{"formula": "amorphous InGaZnO4 (cooled at 270 K/ps)", "case": "O atom (bonded to 3 Ga; 2.66 Å from the defect) at interstitial H (charge -1; as a hydroxyl; nearest metals Ga at 2.5 Å, Zn at 2.6 Å, Ga at 2.6 Å, In at 2.8 Å and Ga at 3.0 Å)", "xc": "r2SCAN", "remark": "not checked against measurements; a learned potential made the glass; metals trap two of the electrons, and in HSE06 such forms are almost never as stable as charge +1; includes a lasting rearrangement of the glass; without the cell's charged background, about 0.2 eV higher per unit of positive charge; with the core hole its sign may differ", "initial-state O 1s binding-energy shift (relative to its element's mean in the defect-free film) [eV]": 0.80, "initial-state O 1s binding-energy shift (relative to the same atom without the defect) [eV]": 0.21}